First-principles data

NaInZrF6 (P312, no. 149)
functional: HISS
elastic stiffness constant C33: 20.85 GPa
elastic stiffness constant C44: 6.54 GPa
Poisson's ratio (Voigt–Reuss–Hill average): 0.343
polycrystalline longitudinal sound velocity: 3.021 km/s
transverse elastic wave velocity in the polycrystal: 1.476 km/s
Θ_D (elastic): 184.0 K

MgPd2Ag3 (P6/mmm)
functional: PBEsol
elastic stiffness constant C33: 220.9 GPa
elastic stiffness constant C44: 38.61 GPa
Poisson's ratio (Voigt–Reuss–Hill average): 0.331
polycrystalline longitudinal sound velocity: 4.427 km/s
transverse elastic wave velocity in the polycrystal: 2.224 km/s
Θ_D (elastic): 282.6 K

Ti2Ru3IrAl2 (I-4m2, no. 119)
functional: PBEsol
elastic stiffness constant C33: 396.3 GPa
elastic stiffness constant C44: 109.8 GPa
Poisson's ratio (Voigt–Reuss–Hill average): 0.290
polycrystalline longitudinal sound velocity: 6.322 km/s
transverse elastic wave velocity in the polycrystal: 3.439 km/s
Θ_D (elastic): 477.4 K

Ti2Ag2C (R-3m, no. 166)
functional: PBEsol
elastic stiffness constant C33: 214.3 GPa
elastic stiffness constant C44: 52.20 GPa
unscreened plasma energy averaged over polarisation directions: 2.513 eV
basal-plane Drude plasma energy ħω_p: 2.438 eV
ħω_p,c: 2.657 eV
orientation-averaged ρλ product: 23.34 10⁻¹⁶ Ω m²